First-principles data

- ZnBa$_2$TeO$_6$ [Fm$\bar{3}$m, cubic], $\mathrm{V_{O}}^{×}$ defect: DFT-HSE06 change of the net moment by a vacancy 0.00 μB
- K2GeTeO6 [R3], neutral O vacancy: DFT-HSE06 change of the net moment by a vacancy 0.00 μB
- Ti$_2$GeN [P6$_3$/mmc, hexagonal], $\mathrm{V_{Ge}}^{×}$ defect: DFT-r2SCAN change of the net moment by a vacancy 0.00 μB
- zinc-blende CdTe [F-43m], neutral Te vacancy: r²SCAN+rVV10 change of the net moment by a vacancy 0.00 μB
- HgMg$_2$Se$_3$ [Cc, monoclinic], $\mathrm{V_{Se}}^{×}$ defect: r²SCAN+rVV10 change of the net moment by a vacancy 0.00 μB
- OsY$_4$Te [Pnma, orthorhombic], $\mathrm{V_{Te}}^{×}$ defect: r²SCAN+rVV10 change of the net moment by a vacancy 1.33 μB
- AgSr$_2$O$_3$ [Immm, orthorhombic], $\mathrm{V_{Sr}}^{×}$ defect: DFT-r2SCAN change of the net moment by a vacancy 0.00 μB
- ZnBa$_2$N$_2$ [I4/mmm, tetragonal], $\mathrm{V_{N}}^{×}$ defect: DFT-r2SCAN change of the net moment by a vacancy 0.00 μB
- ZnFeMn$_2$N [P4/mmm, tetragonal], $\mathrm{V_{N}}^{×}$ defect: DFT-r2SCAN change of the net moment by a vacancy 1.22 μB
- BeZnTe$_2$ [P$\bar{4}$m2, tetragonal], $\mathrm{V_{Zn}}^{×}$ defect: DFT-r2SCAN change of the net moment by a vacancy 0.00 μB
- Ba$_2$GeN [Pnma, orthorhombic], $\mathrm{V_{N}}^{×}$ defect: DFT-r2SCAN change of the net moment by a vacancy -0.67 μB
- MgHg3S4 [I-42m], neutral S vacancy: r²SCAN+rVV10 change of the net moment by a vacancy 0.00 μB